Computed values

DFT-r2SCAN run on KMgAlH6 in P312 finished: average Bader volume of K = 22.8 Å3, average Bader volume of Mg = 5.7 Å3, average Bader volume of Al = 4.5 Å3, average Bader volume of H = 13.9 Å3
r2SCAN+rVV10 run on Rb2AgInAs2 in Ibam finished: first-neighbor distance r(In–As) = 2.72 Å, first-neighbor distance r(Ag–As) = 2.85 Å, first-neighbor distance r(Rb–As) = 3.44 Å
DFT-r2SCAN run on LuBiV2O8 in I-4m2 finished: mn* parallel to the (001) plane = 1.9 m_0, electron effective mass along [001] = 1.4 m_0
r2SCAN+rVV10 run on tetragonal ZnAl2Te4 in I-4 finished: valence-band separation Ev1 − Ev2 = 0.00 eV